Calculated properties

- As vacancy with added H near the interface of Al₂O₃ on InAs(001) terminated by In, 2.0 Å into the InAs from interface 1, its upper cation-terminated (001) face against Al₂O₃: HSE (remark: one site in one model; shallow levels aren't counted; includes a wider rearrangement of the stack; its depth differs with its charge) charge state stable throughout the band gap of InAs 2 e